Crystal & Symmetry & Case & Theory & Result \\
\hline
NbLi$_{7}$O$_{6}$ & P1 & - & r²SCAN & volume 9 Å³ per atom \\
Y$_{4}$Te$_{7}$ & C2/m & - & HSE & computed band gap 1.1 eV \\
La$_{2}$Sr$_{2}$O$_{5}$ & C2/m & - & r²SCAN & bulk modulus 85 GPa \\
Te2O3F2 & P-1 & - & r2SCAN+D4 & shear modulus 23 GPa; Young's modulus 54 GPa \\
InGeSe & R$\bar{3}$m & - & r²SCAN & electronic permittivity by r2SCAN 9.14 \\
Fe4Co3Ge & R-3m & (10-14) surface & r²SCAN & work function 4.2 eV \\
CoCa$_{4}$O$_{6}$ & R$\bar{3}$c & - & r2SCAN+U & density 3.95 g/cm³; energy above competing phases 20 meV/atom \\
Ba$_{3}$SiO$_{5}$ & I4/mcm & - & r2SCAN0 & static dielectric constant 21 \\